First-principles data

Compound  Case  Functional  Remark  Relative energy vs. surface B [eV]
subsurface interstitial B under the Si-terminated PtSi(011) surface  axes b < a < c, 1.3 B atoms/nm², most stable site up to 2.37 Å deep  r²SCAN+rVV10 on rescaled rev-vdW-DF2 geometries  the same calculation in rev-vdW-DF2 missed its lab check on pure metals; a host atom moved far off its site; reference state: metastable, as a structure with a displaced host atom lies lower  0.73